Computed values

formula & symmetry & system & method & remark & result \\
\hline
intermetallic Rh₃NiGa₂ & P2/m, monoclinic & cell parameters taken from Rh₃PtGa₂ & DFT (PBEsol) & - & calculated band gap 0.00 eV \\
LiAuH2 & R-3m & -3% uniaxial strain along [0001] & B1WC & - & calculated band gap 1.13 eV \\
CsCaCO₃F & P6̄m2, hexagonal & - & DFT (PBEsol) & - & elastic constant C33 88.77 GPa; elastic constant C44 17.38 GPa; Poisson's ratio (Hill average) 0.328; longitudinal speed of sound in a polycrystal 4.653 km/s; transverse speed of sound in a polycrystal 2.353 km/s; elastic Debye temperature 312.4 K \\
iron nickel phosphide (FeNiP) & P4/nmm, tetragonal & - & LAK & doubtful: it includes the strain energy of another functional's geometry & energy of formation -0.18 eV per atom \\
AgTlTe & P4/nmm & - & hybrid DFT (HSE06) & - & calculated band gap 0.97 eV \\
scandium silver selenide (ScAgSe₂) & P4̄2₁m, tetragonal & - & DFT (PBEsol) & - & volume 21.0 Å³ per atom \\
TaRhPtZn & I-4m2 & - & optB86b-vdW & - & volume 14.9 Å³ per atom \\
intermetallic InAg₃ & Pmmm, orthorhombic & - & DFT (r2SCAN) & - & energy of formation -0.02 eV per atom \\
w-boron nitride & - & shear strain of +0.75% between the [112̄0] and [11̄00] directions & DFT (PBEsol) & - & energy relative to the unstrained cell 0.417 meV/atom; shear stress 3.034 GPa \\
intermetallic OsGaIn & I4mm, tetragonal & - & DFT (PBEsol) & - & elastic constant C44 117.6 GPa; Poisson's ratio (Hill average) 0.267; longitudinal speed of sound in a polycrystal 4.606 km/s; transverse speed of sound in a polycrystal 2.596 km/s; elastic Debye temperature 340.2 K \\
WAlS₃O & P1̄, triclinic & - & DFT (r2SCAN) & - & bulk modulus 60 GPa \\
LiLaSTe & P3m1 & - & DFT (PBEsol) & - & hole mass (harmonic mean over directions) 0.527 m_e; shear modulus (Hill average) 14.18 GPa; Young's modulus (Hill average) 37.68 GPa; elastic constant C11 74.91 GPa; elastic constant C12 28.64 GPa \\
Na2Li2BaP2 & R-3m & - & r2SCAN+D3(BJ)-ATM & - & hole mass (harmonic mean over directions) 0.545 m_e \\
ordered Sn₀.₆Si₀.₄ & Imm2, orthorhombic & ε_[010] = -1%, uniaxial & SevenNet-l3i5 (machine-learned potential) & without LO-TO splitting & top optical phonon 402 cm⁻¹ \\
BaMgNa₂V₂O₈ & P3̄, trigonal & - & PET-OMAD-S (machine-learned potential) & - & lowest optical phonon at the zone centre (negative if imaginary) 37.48 cm⁻¹ \\
intermetallic MgTaIrZn & F4̄3m, cubic & - & DFT (PBEsol) & - & volume 15.4 Å³ per atom \\